DFT results

Crystal & Symmetry & Case & Theory & Remark & Result & lab value \\
\hline
Cr3B2 & P4/mbm, No. 127 & - & SevenNet-l3i5 (machine-learned potential) & - & bulk modulus K 300 GPa & - \\
ThCoSb & F-43m & Ni substituting for Co, 1 in 8 & hybrid DFT (HSE06) & doubtful: it includes the strain energy of another functional's geometry & ΔE_sub -0.49 eV & - \\
V3Cr5 & P4/mmm & (110) surface, 8.1 Å film & DFT (PBEsol) & - & WF 4.83 eV & - \\
Ti4CoBi2 & C2/c, No. 15 & neutral Bi vacancy defect, 28-atom cell, from the pure elements & hybrid DFT (HSE06) & doubtful: it includes the strain energy of another functional's geometry & formation energy 3.23 eV & - \\
Rb5CuBi2 & R-3m, No. 166 & - & hybrid DFT (HSE06) & - & modulus of rigidity (Hill average) 4.34 GPa; polycrystalline Young's modulus (Hill) 11.78 GPa; stiffness matrix element C11 25.91 GPa; stiffness matrix element C12 11.33 GPa; stiffness matrix element C13 3.75 GPa; stiffness matrix element C33 34.62 GPa & - \\
Mn2Al & Fmmm, No. 69 & - & SOGGA & - & cell volume per atom 11.2 A^3/atom & - \\
VMoRu & P4/nmm, No. 129 & (100) slab, 12.1 Å film & DFT (r2SCAN) & - & surface energy γ 3.07 J/m² & - \\
Zn3Se2Te & P63mc, No. 186 & (10-10) slab, 3.5 Å film & DFT (LDA) & doubtful: it includes the strain energy of another functional's geometry & surface energy γ 0.46 J/m² & - \\
BaHf4S8 & R-3m, No. 166 & N at the S position (site 2 of 2), 1 in 16 & optPBE-vdW & - & electronic density of states near the Fermi level (within about 0.4 eV) 0.303 states/eV per atom & - \\
Mn5Co & P-62m, No. 189 & - & PET-OMat-S (machine-learned potential) & without LO-TO splitting & highest optical phonon frequency at Γ 296 cm^-1 & - \\
CdHgSeTe & P2 & Al substituting for Cd (next to 1 Se and 3 Te), 1 in 6 & hybrid DFT (HSE06) & - & theoretical maximum gap around the Fermi energy 0.308 eV; theoretical HOMO-LUMO gap 0.000 eV & - \\
In5Ga2P7 & P1, No. 1 & Sn at the In position (site 3 of 5), 1 in 10 & mBEEF & doubtful: it includes the strain energy of another functional's geometry & ΔE_sub 1.49 eV & - \\
Sc6WSb2 & P-62m, No. 189 & (10-10) slab, 19.6 Å film & hybrid DFT (HSE06) & doubtful: it includes the strain energy of another functional's geometry & surface energy γ 1.00 J/m² & - \\
Ti2NbB4 & Immm, No. 71 & Zr at the Nb position, 1 in 5 & SCAN & doubtful: it includes the strain energy of another functional's geometry & ΔE_sub -0.27 eV & - \\
chalcopyrite cadmium germanium phosphide & - & - & SevenNet-0 (machine-learned potential) & - & E_f -0.11 eV per atom & formation enthalpy = -97.2 kJ/mol, or -0.252 eV/atom \\
TiMoAl4 & I-4m2, No. 119 & - & DFT (PBEsol) & - & electronic density of states near the Fermi level (within about 0.4 eV) 0.642 states/eV per atom & - \\
ordered SrMg0.5Zn0.5 & P4/mmm, No. 123 & - & r2SCAN+SOC & - & cell volume per atom 32.9 A^3/atom & - \\
magnesium orthosilicate & Fddd, No. 70 & (001) slab, 10.8 Å film & DFT (r2SCAN) & - & theoretical minimum vertical band gap 4.092 eV & bulk Mg2SiO4 (forsterite, Pnma): band gap = 8.8 eV (298 K, approximate value) \\
La2HfZrPt2 & Ibam, No. 72 & (001) slab, 7.0 Å film & optB88-vdW & - & WF 3.28 eV & - \\
HfTi2GeO8 & Immm, No. 71 & P at the O position (next to 1 Hf and 2 Ti), 1 in 32 & DFT (r2SCAN) & - & total spin magnetic moment of the cell 1 Bohr magnetons; maximum local spin moment 0.489 Bohr magnetons & - \\
Ba2Sc2Sb2P & I4/mmm & - & MACE-MPA-0 (machine-learned potential) & - & lowest Γ-point phonon frequency excluding acoustic modes (imaginary reported as negative) 51.48 cm^-1 & - \\
La2Mn2CGe2 & C2/m, No. 12 & (010) slab, 8.2 Å film & DFT (PBEsol) & - & surface energy γ 1.74 J/m² & - \\
Pd3Ge & Pnma & - & DFT (PBEsol) & - & electronic density of states near the Fermi level (within about 0.4 eV) 0.275 states/eV per atom & - \\
Ba2CaMg3 & P4/mmm & - & DFT (PBEsol) & - & E_f -0.07 eV per atom & - \\